Q: What does optB88-vdW give for CaZrCu2 (P4/mmm)?
A: The calculated band gap is 0.00 eV.

Task: estimate the AFQMC result for BiSeO (I4/mmm).
Answer: cohesive energy 3.515 eV/atom

Task: estimate the PBEsol result for MgCdSi2P4 (I-4).
Answer: bulk modulus 79 GPa

Q: What does r2SCAN give for AgCuBi (F-43m)?
A: The volume is 21.0 Å³/atom.

Q: What does r2SCAN give for TiPd2 (I4/mmm) (remark: without LO-TO splitting)?
A: The top optical phonon is 211 cm-1.

Task: estimate the PBEsol result for Rb3TaS2Se2 (Fmm2).
Answer: lowest optical phonon at the zone centre (negative if imaginary) 41.27 cm⁻¹, mean electronic relative permittivity 3.897 and long-wavelength refractive index (mean over directions) 1.974

Task: estimate the r2SCAN result for KNaS (P4/nmm).
Answer: lattice constant a 4.571 Å, lattice constant c 7.400 Å, density 2.022 g/cm³, mean distance to the nearest neighbour 2.920 Å and mean distance from K to its 9 nearest neighbours 3.404 Å

Task: estimate the rVV10 result for WMoN (P2/m).
Answer: density of states within about 0.2 eV of the Fermi level 0.565 states/eV per atom

Task: estimate the HSE06 result for InAlO3 (R3m) (-1.2% biaxial strain parallel to (11-20)).
Answer: calculated band gap 3.96 eV

Task: estimate the mBEEF result for Sn3As4 (P-43m).
Answer: volume 28.5 Å³/atom

Q: What does HISS give for CsNaPdO2 (C2/m)?
A: The calculated band gap is 2.90 eV.

Q: What does MS-B86bl give for Cu6SiO8 (F-43m)?
A: The energy of formation is -0.50 eV/atom.

Q: What does PET-OMAD-S (machine-learned potential) give for YZrF6 (Fm-3m) (under uniaxial strain of +1.5% in the [110] direction, other dimensions fixed)?
A: The energy relative to the unstrained cell is 1.603 meV/atom and the uniaxial stress, positive in tension is 1.743 GPa.

Q: What does HSE06 give for Cd3AsClI2 (Pm)?
A: The volume is 36.2 Å³/atom.

Q: What does HSE06 give for Li2SnGeSeS3 (Cm) (remark: doubtful: the cell and its end members may not have kept one structure)?
A: The energy of mixing from Li2SnGeS4 and Li2SnGeSe4 in the Cm structure is 4.830 meV/atom.

Task: estimate the SevenNet-0 (machine-learned potential) result for CsAgTe (P63/mmc).
Answer: shear modulus (Hill average) 8.11 GPa, Young's modulus (Hill average) 20.96 GPa, elastic constant C11 47.13 GPa, elastic constant C12 26.71 GPa, elastic constant C13 4.76 GPa and elastic constant C33 16.37 GPa